Simulation summary

compound & space group & case & method & remark & result & measured \\
\hline
MgSc₃C₂ & P6₃/mmc & - & DFT-r2SCAN & - & mass per unit volume 2.84 g/cm³; energy above the convex hull of competing phases 24 meV per atom; E_coh 5.34 eV atom⁻¹; DOS(E_F) 0.27 per eV per atom & - \\
In₆HgTe₄(11-1) surface & P-1 & - & r²SCAN+rVV10 & - & work function Φ 4.51 eV & - \\
BeZn₃Te₄ & P-43m & - & r²SCAN+rVV10 & - & mass per unit volume 5.58 g/cm³; energy above the convex hull of competing phases 12 meV per atom; E_coh 2.87 eV atom⁻¹ & - \\
Nb₅ScC₆(131) surface & C2/m & - & DFT-r2SCAN & - & E_surf 1.56 J m⁻² & - \\
SrO3 & Aea2 & - & DFT-r2SCAN & - & G 20 GPa; Young's modulus 54 GPa & - \\
Al₇Zn₇AgGeP₈S₈ & R3m & - & r²SCANh & - & volume per atom 20.2 Å3/atom & - \\
Y3W2SbO12 & P2 & - & DFT-HSE06 & - & calculated electronic band gap 2.85 eV & - \\
In₃Se₃S(0001) surface & P-3m1 & - & r²SCAN+rVV10 & - & E_surf 0.13 J m⁻² & - \\
AlGaCu₂Te₄ & I-4 & - & r²SCAN+rVV10 & - & E_f -0.36 eV atom⁻¹ & - \\
LiLa3Ta2O8F4 & I41/a & - & DFT-HSE06 & - & calculated E_g (direct) 6.67 eV & - \\
AmCuO₂ & R-3m & - & DFT-r2SCAN & - & B_0 114 GPa & - \\
La₅CsGe₂Te₄ & P-3m1 & - & DFT-r2SCAN & - & B_0 40 GPa & - \\
Cd₄PdMg₅Si₁₀P₂₀ & I-4 & - & G0W0 with spin-orbit coupling & - & calculated electronic band gap 0.55 eV & - \\
lanthanum zirconium oxide pyrochlore & - & - & DFT-r2SCAN & - & B_0 170 GPa & bulk modulus 171 GPa (pyrochlore, 298 K, value for fully dense material, ultrasonic pulse-echo) \\
Li₃PSe₄ (lithium tetraselenophosphate) & Pmn2₁ & - & DFT-r2SCAN & - & B_0 28 GPa & - \\
fluorite-type copper dialuminide & Fm-3m & - & DFT-r2SCAN & - & E_f -0.21 eV atom⁻¹ & CuAl2 (I4/mcm): formation enthalpy -0.141 eV/atom (298 K) \\
Ti33N40 & P-1 & (001) surface, slab: large & RPBE & - & RPBE adsorption energy of H -0.68 eV; RPBE adsorption energy of Cl -0.72 eV; DFT-RPBE ΔΔE_ads(H − Cl) 0.04 eV & - \\
B19 PtNb & - & - & DFT-r2SCAN & - & net magnetic moment μ 0.00 μB/atom & - \\
chalcopyrite copper aluminium disulphide & - & - & DFT-HSE06 & - & calculated E_g (direct) 3.16 eV & band gap 3.5 eV (chalcopyrite) \\
ordered In₀.₅Al₀.₅Cl₂ & C2/c & - & DFT-r2SCAN & - & E_f -1.56 eV atom⁻¹ & - \\
Se4S & P3221 & - & DFT-r2SCAN & - & mass per unit volume 4.00 g/cm³; energy above the convex hull of competing phases 22 meV per atom; E_coh 2.59 eV atom⁻¹ & - \\
Ca(BF4)2 & P4/nnc & - & DFT-r2SCAN & - & B_0 25 GPa & - \\
Al₃Ba₂Li₃K₂As₆ & P-4m2 & - & r²SCAN+rVV10 & - & B_0 43 GPa & - \\
V₂Tm₂O₇ & Fd-3m & - & DFT-HSE06 & 4f moments left out & net magnetic moment μ 0.18 μB/atom & - \\
Ni₆NbZr & Pmm2 & - & DFT-PBEsol & - & E_f -0.39 eV atom⁻¹ & - \\
InAuTe₂ & R-3m & - & DFT-r2SCAN & - & E_f -0.19 eV atom⁻¹ & - \\
AlIr₂Si & P4/mmm & - & DFT-r2SCAN & - & mass per unit volume 13.63 g/cm³; E_coh 6.34 eV atom⁻¹; DOS(E_F) 0.211 per eV per atom & - \\
K₂Cu₄O₁₇S₄ & P-42₁c & - & r²SCAN+U & - & mass per unit volume 2.86 g/cm³; energy above the convex hull of competing phases 23 meV per atom & - \\
BiY₂N & P4/nmm & - & DFT-r2SCAN & - & volume per atom 23.4 Å3/atom & - \\
MgHfPt5 & P4/mmm & (112) surface & DFT-r2SCAN & - & E_surf 1.60 J m⁻² & - \\
Al₁₇Au₁₈AgS₃₆ & P-3m1 & - & B3LYP & - & calculated electronic band gap 1.26 eV & - \\
orthorhombic perovskite calcium zirconium trioxide & - & - & DFT-r2SCAN & - & E_f -3.60 eV atom⁻¹ & formation enthalpy -1766.9 kJ/mol, or -3.6625 eV/atom (perovskite, 298.15 K) \\